Calculated properties

Calculations on Cl-doped CdTe (F-43m, 4.5×10²⁰ cm⁻³, 3.12% of Te sites substituted) (neutral dopant repeated periodically, cell clamped at the dopant-free r2SCAN+rVV10 lattice, SO coupling ignored) with DFT-r2SCAN (remark: the same calculation in HSE06 missed its lab check; the sampled k-points may miss some valleys) yield an optical bandgap increase of the undoped host with as many excess electrons in a homogeneous neutralizing background of 1.101 eV, an optical effective mass of the undoped host with the same number of electrons added in a jellium background of 0.360 m_e and an unscreened plasma frequency of the undoped host with the same number of electrons in a jellium background of 1.32 eV. With RPBE//rev-vdW-DF2, we obtain for CO(ads) on (Al,Co)-terminated CoAl(110) with O preadsorbed at 11.0 nm⁻² (simulation cell of 0.91 nm² in the surface plane) (remark: the same calculation in rev-vdW-DF2 missed its lab check on clean surfaces; the surface itself rearranges; the layer rearranges into a higher form than its reference, and a lower one may exist) an E<sub>ad</sub> (negative = bound) of -1.58 eV and a change in adsorption energy relative to the clean surface (positive = weaker binding) of 0.32 eV. Calculations on the reaction Ru(C2H5)Cp(CO)2* + O* → Ru(CH3CH)Cp(CO)2* + OH* on Ru(10-15) precovered with 5.9 O per nm² (simulation cell of 1.69 nm² in the surface plane) with harmonic transition-state theory on RPBE//rev-vdW-DF2 (remark: the layer rearranges into a higher form than its reference, and a lower one may exist; the search may have missed a lower arrangement of the layer; may be too fast, as any rise to the separated fragments isn't counted) yield a log10 k<sub>fwd</sub> (s⁻¹ per site, unit coverages) at 200 °C of -2.2, a log10 k<sub>fwd</sub> (s⁻¹ per site, unit coverages) at 300 °C of 0.4 and a log10 k<sub>fwd</sub> (s⁻¹ per site, unit coverages) at 400 °C of 2.3. Calculations on GaAlAs<sub>2</sub> (space group P-4m2) in which Si replaces 3.12% of the Al atoms (3.4×10²⁰ cm⁻³) (ordered alloy supercell, periodic charge-neutral doping, pristine r2SCAN lattice constants, SOC not included) with DFT-r2SCAN (remark: the same calculation in HSE06 missed its lab check) yield an optical effective mass for E ∥ c (pure host, rigid bands, equal electron count) of 0.337 m_e and an optical mass tensor component normal to c for undoped host bands rigidly filled to the same electron density of 0.254 m_e. Calculations on Si–O bond cleavage in the silicon oxynitride cluster model Si(OH)<sub>3</sub>-OSi(NH<sub>2</sub>)<sub>3</sub> by OH⁻ in aqueous solution (3 extra explicit H2O, [etchant] = 1 M, associative pathway) with ωB97M-V/SMD//B3LYP-D4 (remark: this method missed its lab check; the change with temperature is unreliable) yield an overall free-energy barrier ΔG‡ (80 °C, largest climb from the reactants or any earlier minimum) of 58.3 kJ mol⁻¹ and a log₁₀(k<sub>TST</sub>/s⁻¹) per bond (80 °C, [etchant] = 1 M) of 4.2. Calculations on a gain peak (mostly the O-H stretch of weakly hydrogen-bonded OH bonded to Si; the higher in wavenumber of 2 such) in the infrared difference spectrum (after less before, reacting groups only, field normal to the surface, 20 cm-1 line width) of the step In-O-H* + HfCl4 → In-O-HfCl3* + HCl (earlier: InMe3 binds at O-H and loses Me as CH4, then H2O replaces the grafted group's Me with OH, releasing CH4 (twice)) on low-cristobalite SiO<sub>2</sub>(101) (single-silanol coverage: 4.9 nm⁻²) (lateral cell size 1.6 nm²) with r²SCAN+rVV10 (remark: not checked against measurements; the product may have lower forms) yield a height-matched single-line IR intensity gained per simulation cell of 17 km/mol. Calculations on the reaction S-S + H2O → S-OH + H-S of one molecule with one S-S bond in GeS<sub>2</sub> with an amorphous structure (typical homopolar bond of 2.06 Å, target S with 1 S and 1 Ge neighbours, departing S with 1 S and 1 Ge neighbours, making 102° with the bond) with rev-vdW-DF2 on r²SCAN+rVV10 geometries (remark: the same calculation in r2SCAN+rVV10 missed its lab check on reaction energies; a learned potential made the glass) yield a reaction energy ΔE referenced to the isolated molecule and the bare glass, negative if favorable of 0.65 eV. With r²SCAN+rVV10, we obtain for a Cl atom (bonded to 3 F) of intact adsorbed ClF3 on monoclinic HfO<sub>2</sub> with a fluorinated (001) face carrying bridging fluorine at an areal density of 7.6 nm⁻² (adsorbed at an areal density of 0.95/nm²) (remark: one of several forms of this termination; the surface is metastable, as it has a lower form; at best metastable, as a reacted form is lower) a minimum bond distance r<sub>min</sub>(Cl–F) of 1.59 Å, a distance from Cl to its farthest bonded F neighbor of 1.85 Å and a Δz above the uppermost heavy atom of the adsorbate-free surface of 1.7 Å.